low-density a-InGaZnO<sub>4</sub> model with ρ = 5.24 g·cm⁻³, O atom (neighbours Ga at 1.86 Å (which has 3 O), Ga at 1.88 Å (4 O), In at 2.24 Å (6 O); 3.08 Å from the defect) at an O vacancy (charge +1; the missing O was bonded to 1 Ga and 2 Zn; nearest metals Ga at 1.9 Å, Zn at 2.3 Å, Zn at 2.3 Å, Zn at 3.1 Å and In at 3.7 Å); r2SCAN (remark: not checked against measurements; a learned potential made the glass; this form is never the stable one in HSE06); ¹⁷O a<sub>iso</sub>: -86.0 MHz; smallest-magnitude principal value of the ¹⁷O hyperfine tensor: -76.0 MHz; principal ¹⁷O hyperfine coupling constant of intermediate magnitude: -77.0 MHz; principal ¹⁷O HFCC (largest in magnitude): -103 MHz